Calculations on Pt<sub>6</sub>PbAl (space group P4/mmm, #123) with PBEsol yield a DOS within ~0.2 eV of E<sub>F</sub> of 0.518 states/eV per atom, a Hill shear modulus of 70.33 GPa, a polycrystalline Young's modulus (Hill) of 190.9 GPa, an elastic constant C<sub>11</sub> of 297.9 GPa, an elastic constant C<sub>12</sub> of 197.1 GPa and an elastic constant C<sub>13</sub> of 177.7 GPa. Calculations on TiW<sub>2</sub>TaSi<sub>4</sub> (space group Pmm2, #25) with HSE06 yield a theoretical VBM–CBM gap of 0.0 eV. With LDA, we obtain for TaPtSi (space group Pnma, #62) (under biaxial strain of +1.5% in the (001) plane) a theoretical VBM–CBM gap of 0.0 eV. Calculations on NbMoCu<sub>2</sub>Al<sub>4</sub> (space group C222, #21) with PBEsol (remark: doubtful: it relaxed to a cell whose proportions differ from the given one's by over 8%) yield a DOS within ~0.4 eV of E<sub>F</sub> of 0.625 states/eV per atom and a configurational energy (P-4m2 ordering taken as zero) of -2.845 meV per atom. Calculations on SbGaO<sub>3</sub> (space group Pnma, #62) with sX-LDA yield a theoretical minimum direct band gap of 3.172 eV and a median photon energy of the optical transitions of 7.195 eV. With r2SCAN, we obtain for BaCoCu<sub>2</sub> (space group R-3m, #166) an elastic constant C<sub>12</sub> of 40.15 GPa, an elastic constant C<sub>13</sub> of 24.13 GPa, an elastic constant C<sub>33</sub> of 93.47 GPa, an elastic constant C<sub>44</sub> of 7.20 GPa, a maximum spin magnetic moment on a single atom of 2.038 μB and a Poisson's ratio ν<sub>H</sub> in the Hill approximation of 0.338. With PBEsol, we obtain for SrCu<sub>3</sub>InS<sub>4</sub> (space group Ama2, #40) an effective mass of electrons of 0.19 m_0. With HSE06+D3, we obtain for C<sub>16</sub>H<sub>4</sub>F<sub>6</sub>P<sub>2</sub>O<sub>2</sub> (space group P-1, #2) an effective mass of electrons of 3.36 m_0. Experimentally, unstrained SrRuO3 (perovskite, Pnma) has an ordered moment of 1.4 μB (for Ru, neutron diffraction). With r2SCAN, we obtain for tetragonal perovskite monostrontium ruthenate (space group I4/mcm, #140) (under biaxial strain of +2.4% in the (100) plane) a DOS within ~0.2 eV of E<sub>F</sub> of 0.277 states/eV per atom, a spin polarization near E<sub>F</sub> of -73.89 %, a maximum spin magnetic moment on a single atom of 1.480 μB and an average in-plane stress (tensile positive) of 6.911 GPa. With SCAN, we obtain for VCrFe4 (space group F-43m) (remark: doubtful) a net magnetization of 1.9 μ_B/atom. Calculations on Ni<sub>3</sub>Ir<sub>2</sub>Co<sub>5</sub> (space group P3m1, #156) with PBEsol yield a net magnetization of 1.1 μ_B/atom. Calculations on Pd<sub>2</sub>Ni<sub>3</sub>In<sub>2</sub> (space group C2/m, #12) with MACE-MPA-0 (machine-learned potential) yield a lowest zone-centre optic mode frequency (negative when imaginary) of 68.49 cm^-1. Calculations on C<sub>2</sub>H<sub>6</sub>Hg<sub>2</sub>O<sub>6</sub>S<sub>2</sub> (space group C2/c, #15) (6 GPa) with HSE06+D3 yield a theoretical minimum direct band gap of 4.228 eV. Calculations on tetrafluorogermane (space group C2/c, #15) (+3% (010) biaxial strain, out-of-plane dimension fixed) with r2SCAN+D3(BJ) yield a theoretical VBM–CBM gap of 6.6 eV. With PBEsol, we obtain for Pd<sub>3</sub>NiGe<sub>4</sub> (space group Pm, #6) a formation energy from the elements of -0.5 eV atom⁻¹. Calculations on Cs3RbSe2 (space group Ibam) with LDA (remark: doubtful: it includes the strain energy of another functional's geometry) yield a configurational energy (P-4m2 ordering taken as zero) of -0.300 meV per atom. Calculations on C<sub>2</sub>H<sub>4</sub>Bi<sub>4</sub> (space group Cc, #9) with PBEsol+D3 yield an effective mass of electrons of 0.53 m_0. Calculations on Mn<sub>2</sub>PtPdNi<sub>2</sub> (space group P4/mmm, #123) (6 GPa) with PBEsol yield a DOS within ~0.2 eV of E<sub>F</sub> of 1.112 states/eV per atom, a spin polarization near E<sub>F</sub> of -9.96 %, a maximum spin magnetic moment on a single atom of 3.484 μB, a MAE per atom (> 0 for easy axis) of 0.253 meV per atom, a uniaxial magnetocrystalline anisotropy constant K<sub>u</sub> (positive for easy axis) of 3.233 MJ/m³ and an orbital contribution to the magnetic moment of the most magnetic element of 0.006 μB. With PBEsol, we obtain for BaMn<sub>2</sub>Ge<sub>2</sub> (space group I4/mmm, #139) (ferromagnetic (001) sheets with alternating magnetization) a mean atomic volume of 20 Å3/atom. Calculations on carbon bisulfide (space group Pbcn, #60) (6 GPa) with r2SCAN+rVV10 yield a theoretical VBM–CBM gap of 1.9 eV. Experiment gives BaO (phase not stated) at ambient pressure an electron mass of 0.59 m_e (600 K, Hall mobility). Calculations on NiAs-type BaO (space group P63/mmc) (at 12 GPa) with GLLB-SC yield an effective mass of electrons of 0.49 m_0. Calculations on TiIr<sub>2</sub> (space group Fd-3m, #227) with r2SCAN yield a DOS within ~0.2 eV of E<sub>F</sub> of 1.209 states/eV per atom, a Hill shear modulus of 128.3 GPa, a polycrystalline Young's modulus (Hill) of 332.2 GPa, a structural energy difference relative to the Cmmm form of 432.5 meV per atom, a Poisson's ratio ν<sub>H</sub> in the Hill approximation of 0.295 and a speed of sound (longitudinal, polycrystalline) of 5.387 km/s. With MACE-MPA-0 (machine-learned potential), we obtain for Co<sub>4</sub>PtPd<sub>2</sub>Ni<sub>3</sub> (space group P4mm, #99) a lowest zone-centre optic mode frequency (negative when imaginary) of 53.64 cm^-1. With PBEsol, we obtain for Na<sub>3</sub>LiS<sub>4</sub> (space group Amm2, #38) a mean atomic volume of 25 Å3/atom.